Calculated properties

Formula  Space group  Method  Result
thallium hafnium selenide Tl2HfSe3  P2_1/m, #11  r2SCAN+rVV10  thallium 6s occupation number per atom 1.9; normalized first moment of the occupied Tl 6s projected density of states about the VBM -5.04 eV; thallium 6p occupation number per atom 1.0; hafnium 5d occupation number per atom 2.6; selenium 4p occupation number per atom 4.6; normalized first moment of the occupied Se 4p projected density of states about the VBM -2.91 eV
V5W4Mn  P4/mmm  DFT (r2SCAN)  vanadium 3d occupation number per atom 3.9; band center ε_3d − EF of occupied V states -1.66 eV; tungsten 5d occupation number per atom 5.1; band center ε_5d − EF of occupied W states -2.22 eV; manganese 3d occupation number per atom 5.8; band center ε_3d − EF of occupied Mn states -2.26 eV
intermetallic MgGa2Al2  I4/mmm, #139  DFT (r2SCAN)  gallium 4s occupation number per atom 1.1; band center ε_4s − EF of occupied Ga states -7.32 eV; gallium 4p occupation number per atom 2.7; band center ε_4p − EF of occupied Ga states -3.67 eV; aluminum 3p occupation number per atom 2.1; band center ε_3p − EF of occupied Al states -4.57 eV
Cu3NiTi8S16  R3m  DFT (r2SCAN)  sulfur 3p occupation number per atom 4.7; band center ε_3p − EF of occupied S states -4.14 eV
lithium strontium manganese nitride Li3SrMnN3  R-3, #148  DFT (r2SCAN)  manganese 3d occupation number per atom 5.2; normalized first moment of the occupied Mn 3d projected density of states about the VBM -3.18 eV; nitrogen 2p occupation number per atom 4.5; normalized first moment of the occupied N 2p projected density of states about the VBM -2.82 eV
GeTe  Pnma, #62  r2SCAN+rVV10  germanium 4s occupation number per atom 1.8; normalized first moment of the occupied Ge 4s projected density of states about the VBM -7.45 eV; germanium 4p occupation number per atom 2.2; tellurium 5s occupation number per atom 1.8; normalized first moment of the occupied Te 5s projected density of states about the VBM -11.42 eV; tellurium 5p occupation number per atom 4.1
zirconium indium nitride Zr3InN  C2/m, #12  DFT (r2SCAN)  zirconium 4d occupation number per atom 2.8; band center ε_4d − EF of occupied Zr states -1.84 eV; indium 5s occupation number per atom 1.1; band center ε_5s − EF of occupied In states -5.65 eV; indium 5p occupation number per atom 2.3; band center ε_5p − EF of occupied In states -2.52 eV
Sc4P2SeS  I-4m2  DFT (r2SCAN)  sulfur 3p occupation number per atom 4.8; band center ε_3p − EF of occupied S states -5.12 eV
ordered AuTe0.5Se0.5  Cm, #8  r2SCAN+rVV10  gold 5d occupation number per atom 9.5; band center ε_5d − EF of occupied Au states -4.18 eV; tellurium 5s occupation number per atom 1.9; band center ε_5s − EF of occupied Te states -11.76 eV; tellurium 5p occupation number per atom 4.2; band center ε_5p − EF of occupied Te states -3.50 eV
C5H3N3  P2_12_12_1, #19  r2SCAN+rVV10  carbon 2p occupation number per atom 2.6; normalized first moment of the occupied C 2p projected density of states about the VBM -4.97 eV; hydrogen 1s occupation number per atom 0.7; normalized first moment of the occupied H 1s projected density of states about the VBM -5.71 eV; nitrogen 2p occupation number per atom 3.6; normalized first moment of the occupied N 2p projected density of states about the VBM -3.09 eV
intermetallic PdPt3Ga2  Pmc2_1, #26  DFT (r2SCAN)  palladium 4d occupation number per atom 9.3; band center ε_4d − EF of occupied Pd states -3.01 eV; platinum 5d occupation number per atom 9.0; band center ε_5d − EF of occupied Pt states -3.41 eV; gallium 4s occupation number per atom 1.1; band center ε_4s − EF of occupied Ga states -7.59 eV
tantalum manganese carbide Ta2Mn21C6  Fmm2, #42  DFT (r2SCAN)  tantalum 5d occupation number per atom 4.1; band center ε_5d − EF of occupied Ta states -2.57 eV; manganese 3d occupation number per atom 5.7; band center ε_3d − EF of occupied Mn states -2.59 eV; carbon 2p occupation number per atom 3.5; band center ε_2p − EF of occupied C states -5.18 eV
intermetallic Sr3Zn2Sn4  C2/m, #12  DFT (r2SCAN)  zinc 3d occupation number per atom 10; band center ε_3d − EF of occupied Zn states -7.96 eV; tin 5s occupation number per atom 1.6; band center ε_5s − EF of occupied Sn states -7.83 eV; tin 5p occupation number per atom 3.7; band center ε_5p − EF of occupied Sn states -2.52 eV
intermetallic NbAuGa2  P4/mmm, #123  DFT (r2SCAN)  gallium 4p occupation number per atom 2.1; band center ε_4p − EF of occupied Ga states -4.31 eV
intermetallic K3Ag  Fm-3m, #225  DFT (r2SCAN)  potassium 3p occupation number per atom 6.0; band center ε_3p − EF of occupied K states -16.28 eV; silver 4d occupation number per atom 10; band center ε_4d − EF of occupied Ag states -4.25 eV
C6H4CuN4O2  P2_1/c, #14  r2SCAN+rVV10  nitrogen 2p occupation number per atom 3.3; normalized first moment of the occupied N 2p projected density of states about the VBM -5.11 eV; hydrogen 1s occupation number per atom 0.7; normalized first moment of the occupied H 1s projected density of states about the VBM -6.37 eV
yttrium ruthenium germanide Y3Ru2Ge3  Cmcm, #63  DFT (r2SCAN)  yttrium 4d occupation number per atom 2.0; band center ε_4d − EF of occupied Y states -2.20 eV; ruthenium 4d occupation number per atom 7.5; band center ε_4d − EF of occupied Ru states -2.17 eV; germanium 4s occupation number per atom 1.3; band center ε_4s − EF of occupied Ge states -8.91 eV
Hf2TiNiPd3As4  Pm, #6  DFT (r2SCAN)  hafnium 5d occupation number per atom 3.1; band center ε_5d − EF of occupied Hf states -3.30 eV; titanium 3d occupation number per atom 2.9; band center ε_3d − EF of occupied Ti states -2.32 eV; nickel 3d occupation number per atom 8.9; band center ε_3d − EF of occupied Ni states -2.15 eV
MgHf5Rh6  Immm  DFT (r2SCAN)  hafnium 5d occupation number per atom 2.9; band center ε_5d − EF of occupied Hf states -3.35 eV; rhodium 4d occupation number per atom 8.3; band center ε_4d − EF of occupied Rh states -3.32 eV
Cd5OS4  I-4m2, #119  DFT (r2SCAN)  cadmium 4d occupation number per atom 10; normalized first moment of the occupied Cd 4d projected density of states about the VBM -7.39 eV; oxygen 2p occupation number per atom 5.3; normalized first moment of the occupied O 2p projected density of states about the VBM -1.91 eV; sulfur 3p occupation number per atom 5.2; normalized first moment of the occupied S 3p projected density of states about the VBM -1.94 eV
intermetallic Pd5PtIn6  Cmmm, #65  DFT (r2SCAN)  indium 5p occupation number per atom 2.1; band center ε_5p − EF of occupied In states -4.05 eV
cobalt plutonium fluoride CoPuF6  R-3, #148  r2SCAN+U  fluorine 2p occupation number per atom 5.5; normalized first moment of the occupied F 2p projected density of states about the VBM -3.88 eV
C13H11CdCl2NO5  P2_1, #4  r2SCAN+rVV10  nitrogen 2p occupation number per atom 3.5; normalized first moment of the occupied N 2p projected density of states about the VBM -6.71 eV; hydrogen 1s occupation number per atom 0.6; normalized first moment of the occupied H 1s projected density of states about the VBM -5.97 eV; cadmium 4d occupation number per atom 10; normalized first moment of the occupied Cd 4d projected density of states about the VBM -6.30 eV
CsCl-type LaTl  Pm-3m  DFT (r2SCAN)  thallium 6p occupation number per atom 1.9; band center ε_6p − EF of occupied Tl states -1.39 eV
Rh2GeAs  Pmn21  DFT (r2SCAN)  arsenic 4s occupation number per atom 1.6; band center ε_4s − EF of occupied As states -12.13 eV; arsenic 4p occupation number per atom 3.3; band center ε_4p − EF of occupied As states -4.68 eV
intermetallic HfTi2Ir  Immm, #71  DFT (r2SCAN)  hafnium 5d occupation number per atom 3.1; band center ε_5d − EF of occupied Hf states -2.53 eV; titanium 3d occupation number per atom 2.9; band center ε_3d − EF of occupied Ti states -1.47 eV; iridium 5d occupation number per atom 7.9; band center ε_5d − EF of occupied Ir states -3.59 eV
calcium lanthanum ruthenium silicide CaLaRu2Si2  P4mm, #99  DFT (r2SCAN)  silicon 3p occupation number per atom 2.9; band center ε_3p − EF of occupied Si states -3.22 eV
Ag3Ga4  C2/m  DFT (r2SCAN)  silver 4d occupation number per atom 9.7; band center ε_4d − EF of occupied Ag states -5.50 eV; gallium 4s occupation number per atom 1.3; band center ε_4s − EF of occupied Ga states -5.97 eV; gallium 4p occupation number per atom 2.1; band center ε_4p − EF of occupied Ga states -3.70 eV
Cu2Au3Ga2  C2/m  DFT (r2SCAN)  copper 3d occupation number per atom 9.7; band center ε_3d − EF of occupied Cu states -3.17 eV; gold 5d occupation number per atom 9.7; band center ε_5d − EF of occupied Au states -4.90 eV; gallium 4s occupation number per atom 1.3; band center ε_4s − EF of occupied Ga states -6.61 eV
calcium nickel palladium oxide Ca3Ni3PdO8  R-3m, #166  r2SCAN+U  nickel 3d occupation number per atom 8.2; normalized first moment of the occupied Ni 3d projected density of states about the VBM -2.68 eV; palladium 4d occupation number per atom 7.9; normalized first moment of the occupied Pd 4d projected density of states about the VBM -3.80 eV; oxygen 2p occupation number per atom 5.2; normalized first moment of the occupied O 2p projected density of states about the VBM -2.61 eV
barium gallium oxide Ba3GaO5  I4/mcm, #140  DFT (r2SCAN)  barium 5p occupation number per atom 5.9; band center ε_5p − EF of occupied Ba states -10.53 eV; gallium 4s occupation number per atom 0.5; band center ε_4s − EF of occupied Ga states -4.40 eV; gallium 4p occupation number per atom 0.8; band center ε_4p − EF of occupied Ga states -2.36 eV
calcium platinum aluminum germanide Ca2Pt3AlGe4  P-4m2, #115  DFT (r2SCAN)  germanium 4p occupation number per atom 3.1; band center ε_4p − EF of occupied Ge states -3.72 eV